Computed values

We ran rev-vdW-DF2 on an ordered monolayer of C6H6O (R-OH → RO* + ½ H2, R = phenyl) on bare Ir(111) (5.24 molecules per nm², 2 per cell) (remark: not checked against measurements; a thicker slab probably binds a little more strongly) and found that its SAM formation energy per molecule vs the unfunctionalized surface and gas-phase precursor (negative if exothermic) is -0.21 eV and its reaction energy per unit area relative to the uncoated surface and gas-phase molecules (negative = favorable) is -1.1 eV/nm². We ran r2SCAN on HSE06 geometries on the Mg_Hf-Zr_Hf associate in baddeleyite-type HfO2 (charge -1, spin 1/2, about C1 symmetry, nucleus: Zr with 7 O at 1.97 to 2.32 Å, part of the defect, 4.33 Å from the atom with the most spin) (remark: this charge is never the stable one; the isotropic part lacks core polarization; in a test radical the isotropic part was over 25% off the all-electron value) and found that its b(⁹¹Zr) (axial hf coupling, A∥ = a + 2b) is -0.28 MHz. We ran PBE0-D3(BJ)//ωB97X-D3(BJ) on the gas-phase dissociative electron attachment e⁻ + Y(OEt)3 → Y(OEt)2⁻ + OEt (remark: not checked against measurements; a structure keeps a stray imaginary mode) and found that its 0 K thermochemical limit for the reaction is 3.75 eV. We ran HSEsol on Ga on Si's site next to interstitial Li in alpha-quartz SiO2 (space group P3221) (in its lowest form at each charge) (remark: the supercell may bias an open shell's anisotropy; not checked against measurements) and found that its lowest diagonal component of the elastic dipole tensor in its principal axes, for charge state +1 and a Fermi level at the valence band edge (positive if it swells the crystal) is -1.6 eV, its intermediate principal component of the defect elastic dipole in charge state +1, Fermi energy at the valence-band maximum, positive for a defect that expands the host is 3.3 eV and its highest elastic dipole principal value for the defect with charge +1, Fermi level at the top of the valence band (expansion positive) is 5.3 eV. We ran PBEsol on HSE06 geometries on Mn on B's site in BN (space group F-43m) (charge -1, spin 5/2, about Td symmetry, nucleus: N with 4 B at 1.56 to 1.59 Å, 3.0 Å from the atom with the most spin, mean of 12 alike) and found that its a_iso(¹⁴N) is 0.62 MHz, its ¹⁴N anisotropic hyperfine constant b (A∥ = a + 2b) is 0.21 MHz, its ¹⁴N nuclear quadrupole coupling constant is -0.21 MHz and its N↑ − N↓ in the atom's Voronoi cell is 0.009 electrons. We ran HISS on substitutional S on the Si site with added H near the Si4O5N2/Si(001) interface (2.9 Å into the Si from interface 1) (remark: one site in one model; shallow levels aren't counted) and found that its stable charge state at the Si VBM is 1 e and its equilibrium charge state at EF = EC in Si is 0.00 e. When AlCo (space group Pm-3m) (in biaxial tension in (111), equal strains in the plane, free along its normal) is calculated with RPBE, the average in-plane true stress at 12% biaxial strain is 27.3 GPa, the average in-plane true stress at 14% biaxial strain is 28.9 GPa, the average in-plane true stress at 16% biaxial strain is 29.9 GPa, the average in-plane true stress at 18% biaxial strain is 30.4 GPa, the average in-plane true stress at 20% biaxial strain is 30.5 GPa and the average in-plane true stress at 22% biaxial strain is 30.2 GPa. When ferroelectric orthorhombic (Pca2_1) Hf0.5Zr0.5O2(001) sandwiched between RuAl(110) electrodes under short-circuit conditions (8 cation planes thick, ordered alloy, CsCl-type RuAl strained to fit the film, abrupt single-domain model, polarization counted from cubic fluorite, with 1/2 O added for each outermost cation at its top interface, at the bottom electrode) is calculated with spin-polarized r2SCAN+rVV10 on geometries relaxed without spin (remark: the same calculation in r2SCAN+rVV10 missed its lab check; includes any change in the interface's bonding), the ΔφBn on switching P from pointing toward the electrode to pointing away from it is -0.09 eV. When the C_Si-Ga_Si associate in 4H-SiC (4H polytype, charge 0, spin 1/2, on the hexagonal site of Si and the quasi-cubic site of Si, about Cs symmetry, nucleus: Ga with 4 C at 1.97 to 2.20 Å, part of the defect, 2.2 Å from the atom with the most spin) is calculated with HSE06, the CQ(⁶⁹Ga) is 58.7 MHz, the quadrupole asymmetry parameter is 0.00, the N↑ − N↓ in the atom's Voronoi cell is 0.054 electrons, the s-projected spin magnetization within the atom's PAW sphere is -0.008 electrons, the spin-up minus spin-down p occupation in the atom's PAW sphere is 0.048 electrons and the d-projected spin magnetization within the atom's PAW sphere is 0.017 electrons. We ran HSE06 ΔSCF on r2SCAN+rVV10 geometries on a surface Al atom (bonded to F and 3 N; 1.7 Å below the adsorbate-free surface's top heavy atom; one of 5 alike) beside intact adsorbed SiH2Cl2 on AlN(0001) with 3/4 ML of F (1 ML = one per top-layer Al atom) (coverage 1.00 per nm²) (remark: its lab check passed, but had no case like this; the slab has an unscreened polarization field; the slab's own field lowers the top's lines by roughly 0.55 eV against the substrate's; its calibration, in a metal, may not carry over; at best metastable, as a reacted form is lower; a bond of the surface opens) and found that its Al 2p3/2 core-level binding energy (CLBE, from the surface's pre-adsorption vacuum level, aligned to one measured peak) is 79.69 eV. We ran PBEsol ΔSCF on r2SCAN+rVV10 geometries on a C atom (bonded to H and 2 C, and to 2 Mo of the surface; one of 3 alike) of intact adsorbed HfCp(NMe2)3 on pristine molybdenum (110) substrate (coverage 0.89 per nm²) (remark: not checked against measurements; partly dissociated, with a bond stretched by over 18%) and found that its core-level C 1s binding-energy shift (relative to C bonded to H, 2 C and Hf in gaseous HfCp(NMe2)3, after adding the adsorbate-free surface's work function) is -0.96 eV. We ran r²SCAN on Al on Ta's site in TaN (space group P-62m) (the lowest of the inequivalent sites) (remark: not checked against measurements; may not be converged with the cell's size) and found that its heat of solution of aluminum (references: bulk Al and bulk Ta) is 1.43 eV.